First-principles data

Within LDA, the (001) surface of ScSi (Pnma) (5.3 Å film) is found to have a work function of 3.9 eV. Within HSEsol, tetragonal BaLaO (P4/nmm, No. 129) is found to have a DOS within ~0.4 eV of E_F of 0.885 states/eV per atom. ZrNiIr (Imma) was studied in HSE06, where its DOS within ~0.4 eV of E_F equals 0.675 states/eV per atom. Ti2PdSi2 (P4/mbm) was studied in r2SCAN, where its DOS within ~0.4 eV of E_F equals 0.532 states/eV per atom, its Hill-averaged shear modulus G_H equals 102.6 GPa, its E_VRH equals 255.6 GPa, its C11 equals 301.5 GPa, its C12 equals 106.3 GPa and its C13 equals 117.1 GPa.